First-principles data

LDA gives a (100)-oriented surface of GeSc2Te4 (I-4m2, #119) (5.8 Å film) an ionization energy of 5.2 eV.

HSE gives the (010) surface of Zr2CoGe (P21/m) (11.2 Å film) (remark: doubtful: it includes the strain energy of another functional's geometry) a surface energy of 1.8 J/m².

SOGGA predicts that a neutral vacant phosphorus site (site 2 of 6) in Al6GaP6As (R3m, #160) (42-atom cell) (remark: doubtful) has a net spin moment of the cell of 0.374 μB and a largest spin moment on one atom of 0.042 μB.

TM predicts that V substituting for W in W2C (Pbcn) (1 in 16) (remark: doubtful: it includes the strain energy of another functional's geometry) has a substitution energy of -1.0 eV.

GGA-PBEsol predicts that a neutral La vacancy (site 1 of 3) in La5Pt2Sn (Fmmm) (32-atom cell, from the pure elements) has a formation energy of 1.2 eV.

HSE predicts that Cr substituting for Mo in MoO3-II (P21/m) (1 in 8) (remark: doubtful: it includes the strain energy of another functional's geometry) has a substitution energy of 3.1 eV.

GGA-PBEsol predicts that GaIn5Cu2P4S4 (I-42m, #121) has a volume of 22 Å³ per atom.

optB86b-vdW gives a neutral vacant tellurium site (next to 2 Bi, 3 Na and 1 Sb) in BiNa2SbTe4 (P2/m, #10) (32-atom cell) a calculated widest gap near the Fermi level of 0.612 eV and a calculated gap between filled and empty levels of 0.612 eV.

HSE gives a neutral vacant nitrogen site (site 3 of 8) in Al4GaB3N8 (Cm, #8) (32-atom cell) a mean outward shift of the defect site's first shell of neighbours of -0.085 Å and a largest shift of a host atom of 0.149 Å.

HISS gives rhombohedral neodymium oxide fluoride a magnetic moment of 1.0 μB per atom.

r²SCAN predicts that AgZr4Hf (P4/mmm, #123) has a volume of 22 Å³ per atom.

HSE gives Hg substituting for Al in TiNbMoAl (P4mm) (1 in 8) a substitution energy of 1.1 eV.

rVV10 predicts that a neutral vacant tantalum site in Sn3TaS2Se6 (P3m1, #156) (48-atom cell, from the pure elements) has a formation energy of 2.1 eV.

PBEsol+D3(BJ) predicts that a (110)-oriented surface of Sr3BaS4 (P4/mmm, #123) (15.2 Å film) has an electron affinity of 1.8 eV.

GGA-PBEsol predicts that the (10-10) surface of ScPd2In2 (P-3m1) (11.8 Å film) has a density of states within about 0.2 eV of the Fermi level of 0.555 states/eV per atom.

r²SCAN+SOC gives a tantalum-for-zirconium substitution (site 1 of 2) in Zr4HfC5 (C2/m, #12) (1 in 12) a density of states within about 0.4 eV of the Fermi level of 0.144 states/eV per atom.